DFT results

When Hf4Ta4SiGe3 (No. 38) is calculated with MACE-MPA-0 (machine-learned potential), the frequency of the lowest Γ-point optical mode (negative values denote imaginary frequencies) is -45.04 1/cm.

We ran SevenNet-0 (machine-learned potential) on Ga6P2As3Sb (No. 115) ((001) plane strained biaxially by +2%) and found that its frequency of the lowest Γ-point optical mode (negative values denote imaginary frequencies) is 42.39 1/cm.

When Au3BiSe4 (No. 12) is calculated with r²SCAN, the frequency of the lowest Γ-point optical mode (negative values denote imaginary frequencies) is -92.91 1/cm.

We ran PBEsol on Mn2As (No. 129) (lattice parameters set to Mn2Sb values) and found that its frequency of the lowest Γ-point optical mode (negative values denote imaginary frequencies) is 34.27 1/cm.

When LiZn2GaMg (No. 119) is calculated with PBEsol, the frequency of the lowest Γ-point optical mode (negative values denote imaginary frequencies) is 72.31 1/cm.

When PF3 (Ama2) is calculated with HSE06+D3, the frequency of the lowest Γ-point optical mode (negative values denote imaginary frequencies) is 31.77 1/cm.

When HfVWSi6 (Fmm2) is calculated with PBEsol, the frequency of the lowest Γ-point optical mode (negative values denote imaginary frequencies) is 108.8 1/cm, the λ is 0.304 and the conduction-electron mean free path at room temperature is 9.382 nm.

We ran PET-OMAD-S (machine-learned potential) on Cd2HgS2Te (No. 44) and found that its frequency of the lowest Γ-point optical mode (negative values denote imaginary frequencies) is 20.77 1/cm, its directionally averaged lattice thermal conductivity κL at room temperature is 0.885 W/m-K and its isotopically pure lattice thermal conductivity κ_pure at room temperature, averaged over x, y and z is 0.892 W/m-K.

We ran PBEsol on YMg2SbO6 (No. 146) (lattice parameters set to YCd2SbO6 values) and found that its frequency of the lowest Γ-point optical mode (negative values denote imaginary frequencies) is 141.8 1/cm, its mean electronic dielectric constant ε∞ is 4.016, its long-wavelength refractive index n∞ averaged over polarisation directions is 2.004 and its Δn (ne − no) is -0.038.

We ran PBEsol on Sr3Lu2O5Te (No. 123) and found that its frequency of the lowest Γ-point optical mode (negative values denote imaginary frequencies) is -93.18 1/cm, its photon energy at which the absorption coefficient reaches 10 μm⁻¹ is 3.431 eV, its reflectance (589 nm) is 18.32 %, its real refractive index (589 nm) is 2.497, its k (589 nm) is 0.000 and its real refractive index (193 nm) is 1.774.

When Ag2HgPbS2TeSe (No. 1) is calculated with MACE-MPA-0 (machine-learned potential), the frequency of the lowest Γ-point optical mode (negative values denote imaginary frequencies) is 22.57 1/cm.

We ran PBEsol on HfTi4MoN6 (No. 123) and found that its frequency of the lowest Γ-point optical mode (negative values denote imaginary frequencies) is 66.58 1/cm.

When Mg3ZnS4 (Cmmm) is calculated with PBEsol, the frequency of the lowest Γ-point optical mode (negative values denote imaginary frequencies) is 85.73 1/cm, the directionally averaged lattice thermal conductivity κL at room temperature is 3.274 W/m-K and the isotopically pure lattice thermal conductivity κ_pure at room temperature, averaged over x, y and z is 3.304 W/m-K.

We ran HSE06 on Sr2CuSn3 (Cm) and found that its frequency of the lowest Γ-point optical mode (negative values denote imaginary frequencies) is 48.02 1/cm.

We ran PET-OMAD-S (machine-learned potential) on TaZnGe2 (P4/mmm) and found that its frequency of the lowest Γ-point optical mode (negative values denote imaginary frequencies) is -73.26 1/cm.

When KIrSe2 (No. 166) is calculated with PET-OMAD-S (machine-learned potential), the frequency of the lowest Γ-point optical mode (negative values denote imaginary frequencies) is 100.5 1/cm, the directionally averaged lattice thermal conductivity κL at room temperature is 3.895 W/m-K, the in-plane (⊥ c) lattice thermal conductivity at room temperature is 5.242 W/m-K, the c-axis lattice thermal conductivity at room temperature is 1.201 W/m-K and the isotopically pure lattice thermal conductivity κ_pure at room temperature, averaged over x, y and z is 3.939 W/m-K.

When Ni3In2Se2 (R-3m) (-0.75% biaxial strain in the (11-20) plane) is calculated with PET-OMAD-S (machine-learned potential), the frequency of the lowest Γ-point optical mode (negative values denote imaginary frequencies) is 81.32 1/cm.

When Cu2GeSTe2 (No. 44) (under uniaxial strain of +1.5% in the [001] direction) is calculated with PBEsol, the frequency of the lowest Γ-point optical mode (negative values denote imaginary frequencies) is 51.22 1/cm.

We ran r²SCAN on B3N2As (No. 21) and found that its frequency of the lowest Γ-point optical mode (negative values denote imaginary frequencies) is 250.6 1/cm, its directionally averaged lattice thermal conductivity κL at room temperature is 23.77 W/m-K and its isotopically pure lattice thermal conductivity κ_pure at room temperature, averaged over x, y and z is 23.96 W/m-K.

When ZnAsS3 (C2/m) is calculated with rVV10, the frequency of the lowest Γ-point optical mode (negative values denote imaginary frequencies) is 31.85 1/cm.

We ran r²SCAN on CdHe2HfF6 (No. 225) and found that its frequency of the lowest Γ-point optical mode (negative values denote imaginary frequencies) is 38.72 1/cm, its mean electronic dielectric constant ε∞ is 2.047, its long-wavelength refractive index n∞ averaged over polarisation directions is 1.431 and its Δn (ne − no) is 0.000.

When LiPbSeI (No. 160) is calculated with PET-MAD-S 1.6 (machine-learned potential), the frequency of the lowest Γ-point optical mode (negative values denote imaginary frequencies) is 52.85 1/cm.

When Sc2SnSe4 (No. 12) is calculated with PBEsol, the frequency of the lowest Γ-point optical mode (negative values denote imaginary frequencies) is 59.58 1/cm.

We ran LDA on Ti3Ge (Pm-3n) and found that its frequency of the lowest Γ-point optical mode (negative values denote imaginary frequencies) is 136.6 1/cm.

When LuGeS (No. 129) is calculated with PBEsol, the frequency of the lowest Γ-point optical mode (negative values denote imaginary frequencies) is 72.64 1/cm.

We ran PBEsol on Y4SbP2Se (No. 10) and found that its frequency of the lowest Γ-point optical mode (negative values denote imaginary frequencies) is 90.93 1/cm.

When CaCu2SiS4 (No. 121) (under uniaxial strain of +1.6% in the [100] direction) is calculated with HSE06, the frequency of the lowest Γ-point optical mode (negative values denote imaginary frequencies) is 70.38 1/cm.

We ran PBEsol on BeZnSe2 (No. 156) (under uniaxial strain of -4.5% in the [0001] direction) and found that its frequency of the lowest Γ-point optical mode (negative values denote imaginary frequencies) is 65.92 1/cm, its directionally averaged lattice thermal conductivity κL at room temperature is 22.02 W/m-K, its in-plane (⊥ c) lattice thermal conductivity at room temperature is 24.57 W/m-K, its c-axis lattice thermal conductivity at room temperature is 16.92 W/m-K and its isotopically pure lattice thermal conductivity κ_pure at room temperature, averaged over x, y and z is 24.14 W/m-K.

When full-Heusler TiCo2Ge ((110) plane strained biaxially by +2%) is calculated with PBEsol, the frequency of the lowest Γ-point optical mode (negative values denote imaginary frequencies) is 191.2 1/cm.

We ran HSE06 on V5Zn (No. 65) and found that its frequency of the lowest Γ-point optical mode (negative values denote imaginary frequencies) is 139.7 1/cm.

When chalcopyrite LiInS2 (I-42d) is calculated with PBEsol, the frequency of the lowest Γ-point optical mode (negative values denote imaginary frequencies) is 82.64 1/cm, the mean electronic dielectric constant ε∞ is 5.133, the long-wavelength refractive index n∞ averaged over polarisation directions is 2.266 and the Δn (ne − no) is 0.069. Experimentally, LiInS2 (Pna21) has a refractive index of 2.2265 (single crystal, at 650 nm, middle principal value, as-grown).

When CaHg2Cd2S5 (Imm2) is calculated with PET-OMAD-S (machine-learned potential), the frequency of the lowest Γ-point optical mode (negative values denote imaginary frequencies) is 17.20 1/cm.